HSE06-D3(BJ) on r²SCAN+rVV10 geometries run on single-layer GaS stacked on polar single-layer Ga₂S₃ with the α-In₂Se₃ structure, 1×1 top layer, 1×1 polar bottom layer strained to fit, its intrinsic dipole pointing to GaS above its fourfold side (remark: not checked against measurements) finished: change in electrostatic potential from the vacuum below to the vacuum above = 1.667 V
HSE06-D3(BJ) on r²SCAN+rVV10 geometries run on single-layer SnS₂ stacked on polar single-layer Ga₂S₃ with the α-In₂Se₃ structure, 1×1 top layer, 1×1 polar bottom layer strained to fit, its intrinsic dipole pointing to SnS₂ above its fourfold side (remark: not checked against measurements) finished: change in electrostatic potential from the vacuum below to the vacuum above = 1.578 V
HSE06-D3(BJ) on r²SCAN+rVV10 geometries run on monolayer InSe on a polar monolayer of α-In2Se3, 1×1 on 1×1 cells, the polar layer strained to fit, the polar layer's dipole towards InSe, which lies on its fourfold side (remark: not checked against measurements) finished: change in electrostatic potential from the vacuum below to the vacuum above = 1.404 V
HSE06-D3(BJ) on r²SCAN+rVV10 geometries run on single-layer BN stacked on polar single-layer In₂Te₃ with the α-In₂Se₃ structure, √3×√3 on 1×1 cells, rotated by 30°, the polar layer strained to fit, the polar layer's dipole away from BN, which lies on its sixfold side (remark: not checked against measurements) finished: change in electrostatic potential from the vacuum below to the vacuum above = -0.835 V
HSE06-D3(BJ) on r²SCAN+rVV10 geometries run on single-layer InSe stacked on polar single-layer Ga₂Te₃ with the α-In₂Se₃ structure, 1×1 on 1×1 unit cells, mismatch taken up by the polar layer, its dipole directed away from InSe, which is on the side with sixfold coordination (remark: not checked against measurements) finished: change in electrostatic potential from the vacuum below to the vacuum above = -0.957 V